CaSn2S5 in P-1, (110) surface, 7.7 Å film; PBEsol; γ_surf 0.25 J/m^2
CsKNa2Se2 in P2_1/m; evGW0@r2SCAN; theoretical band gap 3.68 eV
DyTl in Pm-3m; HSE06; magnetic moment per atom 2.48 μ_B/atom
C3NH5Br, Br-site I in a sheet, dopant: I, 25%; SCAN; theoretical largest energy gap near the Fermi level 3.798 eV; theoretical energy of the lowest unoccupied state relative to the highest occupied state 3.798 eV